Calculated properties

Task: estimate the r²SCAN result for HfZr2Ga2 [P4/mbm].
Answer: elastic tensor component C$_{44}$ 100.7 GPa, Poisson's ratio (Voigt–Reuss–Hill average) 0.237, polycrystalline longitudinal elastic wave velocity v$_l$ 5.178 km/s, transverse sound velocity v$_t$ of the polycrystalline aggregate 3.040 km/s and θ$_D$ from the mean sound velocity 371.7 K

Q: What does HSE06 give for aluminum-site palladium (Pd$_{Al}$) in MoSi2-type Au$_2$Al [I4/mmm] (substituted fraction x = 1/9)?
A: The DOS near E$_F$ (about ±0.4 eV) is 0.221 states/eV per atom.